At the DFT-PBEsol level, the Ta_{W} defect (next to 4 Mo and 4 W) in monoclinic ordered W0.5Mo0.5 (C2/m) (1 in 12) shows a substitution energy of -0.49 eV.

At the PBE+D3(BJ) level, a freestanding sheet of orthorhombic ordered CuSe0.5Te0.5 (Pmm2) (3 layers) shows a mean distance to the closest neighbouring atom of 2.482 angstrom, a z_max − z_min of the atomic positions of 16.67 angstrom and an avg. interlayer spacing of 6.468 angstrom.

According to DFT-PBE, the W_{Ta} defect in anti-CdI2-type Ta2C (1 in 18) has an average DOS within approximately ±0.4 eV of the Fermi level of 0.283 states/eV per atom.

At the DFT-PBE level, a (11-20)-oriented hexagonal TaCrC2 surface (P-6m2) (7.2 Å film) (remark: doubtful) shows a vacuum work function of 3.57 eV.